First-principles data

compound & symmetry & system & theory & remark & result & experimental value \\
\hline
SnSi3O8 & Pmmm & - & DFT (PBEsol) & - & hole mass (harmonic mean over directions) 1.357 m_e & - \\
cotunnite-type BaI2 & - & - & HSE06@PBE & - & calculated band gap 4.19 eV & - \\
SnCrMnO4 & P212121 & - & r2SCAN meta-GGA & - & net moment 0.00 μB/atom & - \\
cubic AlLaO3 & - & +2.25% shear strain between [110] and [001] & GW (G0W0@PBE) & - & calculated smallest direct gap 4.659 eV & unstrained AlLaO3 (perovskite, R-3c): band gap 5.6 eV \\
NiCO3 & R-3c & - & mBJ & - & net moment 0.00 μB/atom & - \\
Pt5Fe4Mn & P2/m & - & r2SCAN+rVV10 & not the ground state; doubtful: it includes the strain energy of another functional's geometry & energy of formation -0.38 eV/atom & - \\
TlGeI3 & R3m & -0.8% uniaxial strain along [0001] & r2SCAN meta-GGA & - & volume 43.4 Å³/atom & - \\
NiFe2 & I4/mmm & - & PW91 & - & density of states within about 0.2 eV of the Fermi level 0.779 states/eV per atom; mean Fermi velocity 3.631 10⁵ m/s; spin polarisation near the Fermi level -13.75 %; largest spin moment on one atom 2.432 μB & - \\